single Sb adatom on clean GaAs(110) / r²SCAN+rVV10 / distance to the nearest As atom (at its lowest site): 2.75 Å / height above the clean surface's outermost atom (at its lowest site): 1.02 Å / Bader charge (at its lowest site): 0.05 e / magnitude of its Hirshfeld spin moment (at its lowest site): 0.57 μB